Simulation summary

We ran GGA-PBEsol on the band of the scissor of CH2 bonded to C and three Mo (one mode per cell) at the reacting site after the step ZnEt2 → ZnEt* + Et* on bare (110)-oriented Mo (computational cell 1.1 nm² in area) (remark: not checked against measurements; the product may have lower forms) and found that its infrared intensity per cell for polarization perpendicular to the surface is 1.6 km/mol.
We ran ωB97X-D3(BJ) on the reactant complex of the gas-phase ligand exchange GaH2F + AlH3 → GaH3 + AlH2F (singlet) and found that its ΔS(298 K, 1 bar) relative to separated reactants is -139.9 J/(mol K), its gallium–aluminum interatomic distance for the additional bond joining the reactants is 2.56 Å, its Mayer bond order of the extra gallium–aluminum bond connecting the two reactant fragments is 0.37, its hydrogen–aluminum interatomic distance for the additional bond joining the reactants is 1.75 Å, its Mayer bond order of the extra hydrogen–aluminum bond connecting the two reactant fragments is 0.47 and its sum of Hirshfeld charges on the atoms of the first reactant is -0.03 e.
We ran r²SCAN+rVV10 on the band of the antisymmetric Si-C stretch of CH3 bonded to Si (mixed with the rock of CH3 bonded to Si; 2 modes per cell) at the reacting site after the step SiMe3(NMe2) → SiMe3* + NMe2* on bare (100)-oriented Cu (computational cell 1.0 nm² in area) (remark: such values missed their lab check in r2SCAN+rVV10; the product may have lower forms) and found that its harmonic band position averaged over modes with intensities as weights is 666 cm-1.
When HfH(NH2)Cl2* → HfH(NH2)Cl* + Cl* on Hf/N-terminated HfN(100) is calculated with harmonic transition-state theory on RPBE//rev-vdW-DF2, the log10 of the forward rate coefficient in s⁻¹ at 200 °C is 3.7, the log10 of the forward rate coefficient in s⁻¹ at 300 °C is 5.3, the log10 of the forward rate coefficient in s⁻¹ at 400 °C is 6.4 and the log10 of the reverse rate coefficient in s⁻¹ per surface site at 300 °C, for unit coverages of the reacting species is 9.1.
When Ti on Ge's site in Ge4SeS3 (P-1) (an ordered alloy, on the 2i site with 3 S neighbours at a mean 2.44 Å) is calculated with r²SCAN+rVV10 (remark: the spin is unsure), the Ti local moment for q = -2 (PAW sphere) is 1.30 μB.
When an O atom (bonded to 2 In and 1 Ga at 1.87 to 2.19 Å) in amorphous In-Ga oxide (In:Ga = 2:1) (defect-free, quenched sample 3) is calculated with r²SCAN (remark: such values missed their lab check; a learned potential made the glass), the ¹⁷O quadrupolar coupling constant C_Q is 3.57 MHz and the quadrupolar asymmetry parameter η_Q is 0.54.
When the Ar_{i} defect in HZO (P21) (chemically ordered alloy) is calculated with r²SCAN, the Q_Bader(Ar), q = 0 is -0.04 e.
We ran HSE06 ΔSCF on r²SCAN+rVV10 geometries on an N atom (bonded to 2 C and Ta, and to Hf of the surface; N-C 1.49 Å, N-Ta 2.08 Å, N-surface Hf 2.36 Å) of intact adsorbed Ta(NMe2)5 on fluorinated (-111) surface of monoclinic HfO2 with 18.3 F atoms per nm² (areal coverage of 0.76 per square nanometer) (remark: its lab check passed, but had no case like this; the surface is metastable, as it has a lower form; a bond of the surface opens) and found that its N 1s binding energy (referenced to the vacuum level of the adsorbate-free surface, calibrated to one measured line) is 406.52 eV.
When an O atom (bonded to H and C, and to Zn of the surface; donating an H bond to S) of intact adsorbed EtOH on bare zinc-blende ZnS(110) (areal coverage of 0.82 per square nanometer) is calculated with PBEsol ΔSCF on r²SCAN+rVV10 geometries (remark: its lab check passed, but had no case like this), the O 1s binding energy (referenced to the vacuum level of the adsorbate-free surface, calibrated to one measured line) is 538.65 eV.
We ran HSE06 ΔSCF on r²SCAN geometries on a Ga atom (neighbours O at 1.84, 1.86, 1.90 and 1.93 Å; nearest metal Ga at 2.84 Å; 2.55 Å from the defect) at an O vacancy (charge +2; the missing O was bonded to 3 Ga; nearest metals Ga at 2.3 Å, Ga at 2.3 Å, Ga at 2.5 Å, Ga at 3.1 Å and Ga at 3.1 Å) in Ga2O3 in the amorphous phase (remark: not checked against measurements; a learned potential made the glass; without the cell's charged background, about 0.2 eV higher per unit of positive charge) and found that its XPS chemical shift ΔE_b of the Ga 2p level relative to its mean in the defect-free film is 0.70 eV.
When an O atom (bonded to 1 Ga and 3 Zn; 3.43 Å from the defect) at interstitial H (charge +1; as a hydroxyl; nearest metals Zn at 2.4 Å, Zn at 2.5 Å, Zn at 2.6 Å, Zn at 2.8 Å and Zn at 2.8 Å) in a-Ga-Zn-O (cation ratio Ga:Zn = 1:5) is calculated with r²SCAN (remark: such values missed their lab check; a learned potential made the glass), the ¹⁷O quadrupolar coupling constant C_Q is -3.93 MHz and the quadrupolar asymmetry parameter η_Q is 0.47.
When the reaction Ga* + pyridine(g) → Ga(py)* (py = pyridine) at a top Ga atom (originally bonded to 5 F) on GaF3(01-12) at its fivefold site (2.01 nm² cell) is calculated with rev-vdW-DF2//r²SCAN+rVV10 (remark: not checked against measurements), the reaction energy of ligand uptake is -2.03 eV.
When CHNH(a) → CNH(a) + H(a) on the Al-terminated (100) face of NiAl is calculated with RPBE//rev-vdW-DF2 (remark: not checked against measurements), the Δ_rE for separately adsorbed species is 0.66 eV.
When a Ga atom (bonded to 4 O; 3.47 Å from the defect) at interstitial H (charge -1; as a hydroxyl; nearest metals Ga at 2.4 Å, Ga at 2.5 Å, Ga at 2.6 Å, Ga at 2.8 Å and Zn at 3.0 Å) in amorphous Ga-Zn oxide (Ga:Zn = 2:1) is calculated with r²SCAN (remark: not checked against measurements; a learned potential made the glass; metals trap two of the electrons; includes a lasting rearrangement of the glass; without the cell's charged background, about 0.2 eV higher per unit of positive charge; with the core hole its sign may differ), the initial-state chemical shift of the Ga 1s binding energy from its mean in the defect-free film is 0.30 eV and the ΔE_B(Ga 1s, initial state) with respect to the same site in the defect-free cell is -0.20 eV.
When the removal of one surface atom as Pd(g) on Pd(100) at zero adsorbate coverage (periodic surface cell, 1.21 nm² in area) is calculated with rev-vdW-DF2//r²SCAN+rVV10 (remark: not checked against measurements; an upper bound; its electronic state is in doubt; r2SCAN+rVV10's magnetism here may be an artefact), the minimum removal energy over the sites sampled, any ligands coming from the surface is 4.66 eV.
When Hf(NMe2)4 adsorbed on hydroxylated monoclinic ZrO2(001), with 7.5 bridging OH per nm² (coverage 0.93 × 10¹⁴ cm⁻², molecular state) is calculated with rev-vdW-DF2//r²SCAN+rVV10 (remark: not checked against measurements; at best metastable, as a reacted form is lower in r2SCAN+rVV10), the E_ad (negative values indicate attraction to the surface) is -1.67 eV.